DFT results

Within PBE, Zn substituting for Li in hcp Li (P63/mmc) (1 in 36) is found to have a lattice constant a of 3.038 Å, a c-axis lattice parameter of 4.949 Å, a doped-site bond distance d_avg, averaged over the 12 nearest neighbours of 2.941 Å and a per-atom volume change ΔV/V_0 of -2.572 %.
Ce substituting for Si (site 1 of 4) in GeSi2N4 (Pm) (1 in 12) was studied in PBEsol, where its lattice constant a equals 7.836 Å, its b equals 3.018 Å, its c-axis lattice parameter equals 7.800 Å, its doped-site bond distance d_avg, averaged over the 4 nearest neighbours equals 2.150 Å and its per-atom volume change ΔV/V_0 equals 3.949 %.
Substitutional oxygen on the nitrogen site (next to 3 Ge) in Sn₃Ge₃N₈ (R3, rhombohedral) (1/16 substitution) was studied in PBEsol, where its lattice constant a equals 10.16 Å, its c-axis lattice parameter equals 6.256 Å, its doped-site bond distance d_avg, averaged over the 3 nearest neighbours equals 2.045 Å and its per-atom volume change ΔV/V_0 equals 2.224 %.
Substitutional arsenic on the phosphorus site in niobium phosphide (I4₁md, tetragonal) (1/18 substitution) was studied in PBEsol, where its lattice constant a equals 3.326 Å, its c-axis lattice parameter equals 11.30 Å, its doped-site bond distance d_avg, averaged over the 6 nearest neighbours equals 2.568 Å and its per-atom volume change ΔV/V_0 equals 0.568 %.